Calculated properties

| Crystal | Symmetry | Functional | Remark | Magnetization M [μ_B/atom] |
|---|---|---|---|---|
| tetragonal AgIn$_2$AsS$_2$ | I$\bar{4}$m2, tetragonal | r2SCAN | - | 0.00 |
| monoclinic Sn$_4$SbSe$_7$ | Cm, monoclinic | PBEsol | - | 0.00 |
| orthorhombic Sc$_4$S$_3$ | Cmmm, orthorhombic | r2SCAN | - | 0.00 |
| orthorhombic TiWB$_2$ | Pmc2$_1$, orthorhombic | r2SCAN | - | 0.00 |
| monoclinic C$_6$O$_2$N$_4$F$_6$ | P2$_1$/c, monoclinic | r2SCAN+rVV10 | - | 0.00 |
| tetragonal zircon BiVO$_4$ | I4$_1$/amd, tetragonal | r2SCAN | - | 0.00 |
| trigonal CoSb$_2$O$_6$ | P$\bar{3}$1m, trigonal | r2SCAN+U | - | 0.00 |
| triclinic BaSrCeBiO$_6$ | P$\bar{1}$, triclinic | r2SCAN+rVV10 | - | 0.00 |
| orthorhombic Ca$_3$Al$_2$Si$_2$ | Immm, orthorhombic | r2SCAN | - | 0.00 |
| tetragonal NbNiGe$_2$ | P4/nmm, tetragonal | r2SCAN | the magnetic order is undecided | 0.00 |
| In3AsP2 | Cc | r2SCAN | - | 0.00 |
| tetragonal CsHF$_2$ | - | rev-vdW-DF2 | - | 0.00 |